interstitial O in a stack of amorphous SiO2 between Mo(110) electrodes with 1.8 more O per nm², 3.3 Å inside the electrode from interface 1, 8.9×10¹³ per cm²
functional: DFT-r2SCAN
remark: one site in one model
nearest-neighbor distance of the O atom, to Mo: 1.98 Å
Bader charge of the O atom: -1.29 e